Simulation summary

Within HSE06, monoclinic Cd₂ZnO₃ in #9 (at 5 GPa) is found to have a volume of 14.1 Å^3/atom.
Within MACE-MPA-0 (machine-learned potential), rhombohedral RuCuAl₄ in #166 is found to have an isotropic shear modulus μ (Hill approximation) of 39.32 GPa, an E_VRH of 104.4 GPa, a c11 of 155.9 GPa, a c12 of 72.38 GPa, a c13 of 68.34 GPa and a c33 of 179.8 GPa.
Within PBEsol, Hf4W in I4/m is found to have a c33 of 222.4 GPa, a c44 of 61.09 GPa, a ν (Hill average) of 0.311, a polycrystalline P-wave velocity of 3.570 km/s, a polycrystalline transverse sound velocity of 1.868 km/s and a Debye temperature (elastic) of 228.5 K.
rhombohedral InGeTe₂ in #166 (+1% uniaxial strain along [1-100]) was studied in PET-OMat-S (machine-learned potential), where its volume equals 28.9 Å^3/atom.
Within TM, Ag2CdSnTe4 in I-42m (remark: doubtful: the gap is so narrow that the bands may be crossed or inverted) is found to have a calculated lowest direct band-gap energy E_dir of 0.053 eV.
Within AK13, orthorhombic ZnCd₄SeTe₄ in #44 is found to have a mh* (harmonic average over directions) of 0.361 m_e.
monoclinic ordered Cs₀.₄Li₀.₆I in #12 (at 8 GPa) was studied in PBEsol, where its d_max from Li to its first coordination shell equals 3.044 Å and its relative volume variation equals -25.92 %.
cubic NaRa₂O₆I in #225 was studied in WC (remark: doubtful), where its mh* (harmonic average over directions) equals 2.365 m_e.
Within TM, YAu2Ge2 in I4/mmm (at 9 GPa) is found to have a volume of 18.0 Å^3/atom.
Within PBEsol, 2H-aluminum nitride is found to have a c44 of 111.7 GPa, a ν (Hill average) of 0.253, a polycrystalline P-wave velocity of 10.54 km/s, a polycrystalline transverse sound velocity of 6.067 km/s and a Debye temperature (elastic) of 917.1 K. Experiment gives AlN (P63mc) a C44 of 125 GPa (wurtzite, 298 K), a Poisson's ratio of 0.25 (ceramic, 298 K), a longitudinal speed of sound of 10.72 km/s (ceramic, hot pressed, 2 um grains, 1% voids), a transverse speed of sound of 6360 m/s and a Debye temperature of 1150 K (298 K).
Within PBEsol+DMFT, cubic Mn₂CoIn in #216 (-1.5% biaxial strain in the (111) plane) (remark: not the ground state) is found to have a maximum dynamically screened moment of a d shell in the paramagnetic state of 3.539 μB and a largest instantaneous d-shell magnetic moment of 3.700 μB.
Within PBEsol on HSE06 bands+SOC, tetragonal zinc germanium nitride in #122 is found to have a directionally averaged electron mobility at 300 K of 1121 cm²/(V s), a basal-plane electron mobility at 300 K of 1086 cm²/(V s), a c-axis electron mobility μn (300 K) of 1190 cm²/(V s), a mean mobility of electrons parallel to the strained plane at T = 300 K of 1086 cm²/(V s), an out-of-plane electron mobility at 300 K under in-plane strain of 1190 cm²/(V s) and an orientation-averaged mobility of holes at 300 K of 96.16 cm²/(V s). When ZnGeN2 (phase not stated) is measured, the electron mobility is 17 cm²/(V s) (highest obtained, unintentionally n-type, defective film on sapphire) and the electron mobility is 17 cm²/(V s) (298 K, Hall mobility, highest among MOCVD films on sapphire, unintentional n-type 2e18-2e19 cm-3).